First-principles data

compound  space group  system  functional  remark  result
Ga2Ti5N3  R-3m  dilute Si solute  r2SCAN meta-GGA  -  solution energy of Si -0.71 eV; solution enthalpy ΔH$_{sol}$ of Si at the solid solubility limit 0.30 eV; volume change per Si solute atom -3.2 Å³
Al$_{2}$SnTi$_{5}$  #69  -  r2SCAN meta-GGA  -  modulus of rigidity (G) 61 GPa; tensile modulus 155 GPa
Fe3Ni2N  P4132  (211) surface  r²SCAN+rVV10  -  γ$_{surf}$ 2.42 J m⁻²
A15 SiW$_{3}$  -  -  r2SCAN meta-GGA  -  modulus of rigidity (G) 153 GPa; tensile modulus 392 GPa
Y$_{2}$Zn$_{17}$  #166  -  r2SCAN meta-GGA  -  B$_{0}$ 95 GPa
Cd3BeSe4  I-42m  neutral Se vacancy, Se-rich  r²SCAN+rVV10  -  defect formation enthalpy ΔH$_{f}$ 2.68 eV
CoNiTa$_{4}$  #97  -  r2SCAN meta-GGA  -  ρ$_{calc}$ 15.15 g/cm³; energy above the convex hull of competing phases -3 meV atom⁻¹; cohesive energy per atom 7.09 eV atom⁻¹; total density of states (TDOS) at E$_{F}$ 0.96 per eV per atom
Al$_{4}$NiY  #63  -  r2SCAN meta-GGA  -  B$_{0}$ 100 GPa
C$_{2}$TaTh  #62  (102) surface plane  r2SCAN meta-GGA  -  WF 2.89 eV
BaO$_{6}$SiTe  #149  (2$\bar{1}$$\bar{1}$2) surface plane  band alignment in G0W0 (on r²SCAN's bands)  about 0.5 eV more on a face of like energy  G₀W₀ ionization energy (IE) of the lowest-energy facet 8.71 eV; one-shot GW electron affinity at the most stable facet 2.20 eV
TbTi2Ga4  I4/mmm  -  revTPSS  -  ρ$_{calc}$ 7.35 g/cm³; total density of states (TDOS) at E$_{F}$ 0.84 per eV per atom
HfPd$_{6}$Sn  #123  H interstitial  r2SCAN meta-GGA  -  binding energy of an extra hydrogen atom to the host lattice -0.09 eV; relaxation volume of one H interstitial 2.4 Å³; change in total magnetization of the cell upon insertion of one H atom 0.00 μ_B